Simulation summary

- MnVInB$_{2}$ (space group C2/m): DFT (PBEsol) ρ$_{calc}$ 7.516 g cm⁻³, mean nearest-neighbour distance 2.075 angstrom, cell length a 5.896 angstrom, b lattice parameter 5.959 angstrom, unit-cell edge length c 6.272 angstrom, cell angle beta (conventional cell) 103.7 °
- B2 nickel monoaluminide (space group Pm$\bar{3}$m), $\mathrm{Cr_{Al}}$ defect, on 1 of 16 sublattice sites: DFT (PBE) cell length a 2.895 angstrom, mean dopant-site bond length (CN = 8) 2.529 angstrom, change in average atomic volume 0.198 %